Calculated properties

At the r2SCAN+rVV10 level, TlSe-type In$_{0.5}$Ga$_{0.5}$Te shows a LSPR quality factor −ε′/ε″ (λ = 532 nm) of 0.00, a power reflection coefficient at 532 nm of 47 %, a T$_{vis}$ (daylight, 10 nm thick film) of 24 % and a reflectivity difference ΔR between polarisations at λ = 532 nm of 5 points.
At the r²SCAN level, PtScP (space group No. 62) shows a LSPR quality factor −ε′/ε″ (λ = 532 nm) of 0.00, a power reflection coefficient at 532 nm of 50 % and a T$_{vis}$ (daylight, 10 nm thick film) of 20 %.